[LAK] GeBiSbTe3Se, nanosheet (remark: doubtful: the cell and its end members may not have kept one structure): alloy formation energy referenced to the corresponding GeBiSbTe4 and GeBiSbSe4 sheets = 7.078 meV/atom